First-principles data

When Cs2AgPbF6 (space group Fm-3m) is calculated with r2SCAN, the interband ε<sub>2</sub> at 3 eV is 0.00 and the interband ε<sub>2</sub> at 5 eV is 0.34.
We ran r2SCAN on monoclinic Sc<sub>3</sub>Co<sub>2</sub>Si<sub>4</sub> (space group #12) and found that its interband ε<sub>2</sub> at 0.5 eV is 53, its interband ε<sub>2</sub> at 0.75 eV is 37, its interband ε<sub>2</sub> at 1 eV is 29, its interband ε<sub>2</sub> at 1.25 eV is 24, its interband ε<sub>2</sub> at 1.5 eV is 21 and its interband ε<sub>2</sub> at 2 eV is 18.
When tetragonal NbVRh<sub>2</sub> (space group #123) is calculated with r2SCAN, the interband ε<sub>2</sub> at 3 eV is 23 and the interband ε<sub>2</sub> at 5 eV is 11.
We ran r2SCAN+rVV10 on trigonal CuAs<sub>2</sub>Se (space group #156) and found that its interband ε<sub>2</sub> at 3 eV is 9.6 and its interband ε<sub>2</sub> at 5 eV is 10.
When hexagonal TiSb (space group #194) is calculated with r2SCAN, the interband ε<sub>2</sub> at 0.5 eV is 54, the interband ε<sub>2</sub> at 0.75 eV is 48, the interband ε<sub>2</sub> at 1 eV is 36, the interband ε<sub>2</sub> at 1.25 eV is 20, the interband ε<sub>2</sub> at 1.5 eV is 15 and the interband ε<sub>2</sub> at 2 eV is 16.
When tetragonal CaRu<sub>2</sub>SiAs (space group #107) is calculated with r2SCAN, the interband ε<sub>2</sub> at 3 eV is 9.6 and the interband ε<sub>2</sub> at 5 eV is 8.1.
When tetragonal MnPd<sub>4</sub>Au<sub>4</sub> (space group #139) is calculated with r2SCAN, the interband ε<sub>2</sub> at 0.5 eV is 25, the interband ε<sub>2</sub> at 0.75 eV is 16, the interband ε<sub>2</sub> at 1 eV is 23, the interband ε<sub>2</sub> at 1.25 eV is 23, the interband ε<sub>2</sub> at 1.5 eV is 20 and the interband ε<sub>2</sub> at 2 eV is 16.
We ran r2SCAN on hexagonal Sr<sub>3</sub>PdIn<sub>3</sub>Ge<sub>2</sub> (space group #189) and found that its interband ε<sub>2</sub> at 0.5 eV is 25, its interband ε<sub>2</sub> at 0.75 eV is 18, its interband ε<sub>2</sub> at 1 eV is 21, its interband ε<sub>2</sub> at 1.25 eV is 27, its interband ε<sub>2</sub> at 1.5 eV is 28 and its interband ε<sub>2</sub> at 2 eV is 25.
We ran r2SCAN on orthorhombic ScHfZn<sub>6</sub> (space group #38) and found that its interband ε<sub>2</sub> at 0.5 eV is 68, its interband ε<sub>2</sub> at 0.75 eV is 46, its interband ε<sub>2</sub> at 1 eV is 30, its interband ε<sub>2</sub> at 1.25 eV is 29, its interband ε<sub>2</sub> at 1.5 eV is 24 and its interband ε<sub>2</sub> at 2 eV is 17.
When monoclinic LiEu<sub>2</sub>IrO<sub>6</sub> (space group #14) is calculated with r2SCAN, the interband ε<sub>2</sub> at 3 eV is 3.1 and the interband ε<sub>2</sub> at 5 eV is 1.3.
When tetragonal Pt<sub>12</sub>AgZn<sub>3</sub> (space group #123) is calculated with r2SCAN, the interband ε<sub>2</sub> at 0.5 eV is 110, the interband ε<sub>2</sub> at 0.75 eV is 64, the interband ε<sub>2</sub> at 1 eV is 56, the interband ε<sub>2</sub> at 1.25 eV is 37, the interband ε<sub>2</sub> at 1.5 eV is 31 and the interband ε<sub>2</sub> at 2 eV is 22.
When ThRuAl (space group Pnma) is calculated with r2SCAN, the interband ε<sub>2</sub> at 0.5 eV is 65, the interband ε<sub>2</sub> at 0.75 eV is 37, the interband ε<sub>2</sub> at 1 eV is 32, the interband ε<sub>2</sub> at 1.25 eV is 40, the interband ε<sub>2</sub> at 1.5 eV is 37 and the interband ε<sub>2</sub> at 2 eV is 26.
We ran r2SCAN on trigonal HfZr<sub>3</sub>C<sub>2</sub>Te<sub>2</sub> (space group #156) and found that its interband ε<sub>2</sub> at 0.5 eV is 44, its interband ε<sub>2</sub> at 0.75 eV is 35, its interband ε<sub>2</sub> at 1 eV is 29, its interband ε<sub>2</sub> at 1.25 eV is 25, its interband ε<sub>2</sub> at 1.5 eV is 21 and its interband ε<sub>2</sub> at 2 eV is 13.
We ran r2SCAN on tetragonal Sc<sub>4</sub>AuZn<sub>3</sub> (space group #123) and found that its interband ε<sub>2</sub> at 0.5 eV is 84, its interband ε<sub>2</sub> at 0.75 eV is 32, its interband ε<sub>2</sub> at 1 eV is 15, its interband ε<sub>2</sub> at 1.25 eV is 16, its interband ε<sub>2</sub> at 1.5 eV is 18 and its interband ε<sub>2</sub> at 2 eV is 13.
When NiIr2Ge4 (space group C2/m) is calculated with r2SCAN, the interband ε<sub>2</sub> at 0.5 eV is 25, the interband ε<sub>2</sub> at 0.75 eV is 22, the interband ε<sub>2</sub> at 1 eV is 26, the interband ε<sub>2</sub> at 1.25 eV is 22, the interband ε<sub>2</sub> at 1.5 eV is 21 and the interband ε<sub>2</sub> at 2 eV is 20.
When orthorhombic Ba<sub>3</sub>ZnGa<sub>2</sub> (space group #65) is calculated with r2SCAN, the interband ε<sub>2</sub> at 3 eV is 3.7 and the interband ε<sub>2</sub> at 5 eV is 3.4.
We ran r2SCAN on hexagonal Hf<sub>2</sub>InB (space group #194) and found that its interband ε<sub>2</sub> at 0.5 eV is 37, its interband ε<sub>2</sub> at 0.75 eV is 52, its interband ε<sub>2</sub> at 1 eV is 18, its interband ε<sub>2</sub> at 1.25 eV is 14, its interband ε<sub>2</sub> at 1.5 eV is 12 and its interband ε<sub>2</sub> at 2 eV is 11.
We ran r2SCAN on rhombohedral CaRhIr<sub>2</sub>Al<sub>4</sub> (space group #166) and found that its interband ε<sub>2</sub> at 3 eV is 10 and its interband ε<sub>2</sub> at 5 eV is 5.2.
We ran r2SCAN on Sc2NiSn2 (space group C2/m) and found that its interband ε<sub>2</sub> at 3 eV is 12 and its interband ε<sub>2</sub> at 5 eV is 11.
We ran r2SCAN on tetragonal Ba<sub>2</sub>In<sub>3</sub>Ga<sub>4</sub>Sn (space group #115) and found that its interband ε<sub>2</sub> at 3 eV is 15 and its interband ε<sub>2</sub> at 5 eV is 4.7.
When cubic Ca<sub>4</sub>AgIn<sub>12</sub> (space group #229) is calculated with r2SCAN, the interband ε<sub>2</sub> at 3 eV is 7.9 and the interband ε<sub>2</sub> at 5 eV is 4.7.
We ran r2SCAN on MgCuZn11 (space group C2/m) and found that its interband ε<sub>2</sub> at 3 eV is 11 and its interband ε<sub>2</sub> at 5 eV is 2.6.
When rhombohedral LaYSb<sub>2</sub> (space group #166) is calculated with r2SCAN+rVV10, the interband ε<sub>2</sub> at 0.5 eV is 0.65, the interband ε<sub>2</sub> at 0.75 eV is 6.1, the interband ε<sub>2</sub> at 1 eV is 12, the interband ε<sub>2</sub> at 1.25 eV is 14, the interband ε<sub>2</sub> at 1.5 eV is 12 and the interband ε<sub>2</sub> at 2 eV is 11.
We ran r2SCAN on orthorhombic YRhSn (space group #62) and found that its interband ε<sub>2</sub> at 0.5 eV is 45, its interband ε<sub>2</sub> at 0.75 eV is 33, its interband ε<sub>2</sub> at 1 eV is 28, its interband ε<sub>2</sub> at 1.25 eV is 24, its interband ε<sub>2</sub> at 1.5 eV is 15 and its interband ε<sub>2</sub> at 2 eV is 17.